Task: estimate the ωB97M(2)//PBE0-D3(BJ) result for the gas-phase reaction Ti(OtBu)4 + SiH4 → TiH(OtBu)3 + SiH3(OtBu) (remark: not checked against measurements).
Answer: enthalpy change of the reaction at 298 K 77.2 kJ/mol

Q: What does r²SCAN-D4//ωB97X-D3(BJ) give for the gas-phase reaction SnCl4 + N2H4 → Sn(NH2NH)Cl3 + HCl?
A: The ΔH of reaction at 298 K is 63.4 kJ/mol.

Q: What does r²SCAN-D4//PBE0-D3(BJ) give for the gas-phase reaction SiH2Br2 + NH3 → SiHBr2(NH2) + H2?
A: The enthalpy change of the reaction at 298 K is -59.4 kJ/mol.

Q: What does PW6B95-D3(BJ)//ωB97X-D3(BJ) give for the gas-phase reaction Hf(CH3)2Cp2 + cyclo[NHSiH2NHSiH2] → Hf(cyclo[NSiH2NHSiH2])(CH3)2Cp + CpH (second reactant: a molecular model of a silazane ring of two Si; surface modeled: silicon nitride) (remark: not checked against measurements; a structure keeps a stray imaginary mode)?
A: The ΔH of reaction at 298 K is 67.0 kJ/mol.

Task: estimate the PBE0-D3(BJ) result for the gas-phase reaction WOCl4 → WOCl3 + Cl.
Answer: molar reaction enthalpy at 298 K 286.5 kJ/mol and ΔS at 298 K and 1 bar 162 J/(mol K)

Q: What does PBE0-D3(BJ)//ωB97X-D3(BJ) give for the gas-phase ligand exchange Nb((CH3)3CN)(N(CH3)2)3 + Al(CH3)3 → Nb((CH3)3CN)(N(CH3)2)2(CH3) + Al(N(CH3)2)(CH3)2 (remark: not checked against measurements)?
A: The ΔH of reaction at 298 K is 0.8 kJ/mol.

Task: estimate the PBE0-D3(BJ) result for the gas-phase reaction InH2(NHMe) → InH + MeNH2 (remark: not checked against measurements).
Answer: enthalpy change of the reaction at 298 K 22.9 kJ/mol and reaction entropy change at 298 K, 1 bar 130 J/(mol K)

Task: estimate the CCSD(T)//ωB97X-D3(BJ) result for the gas-phase formation of CrH(O)2Cl and AlH2Cl from CrO2Cl2 and AlH3 via ligand exchange (remark: not checked against measurements; a species has a lower, rearranged form).
Answer: ΔH of reaction at 298 K -81.2 kJ/mol